clean (-111)-oriented monoclinic HfO2 surface, F atom (in F4Ta; bonded to Ta, and to Hf of the surface; F-Ta 2.13 Å, F-surface Hf 2.08 Å) of reacted TaF5 (split into F4Ta (on Hf and O) and F (on Hf)), coverage 0.76 per nm²; r²SCAN ΔSCF on r²SCAN+rVV10 geometries (remark: its lab check passed, but had no case like this; other products may be lower); F 1s binding energy (referenced to the vacuum level of the adsorbate-free surface, calibrated to one measured line) 690.34 eV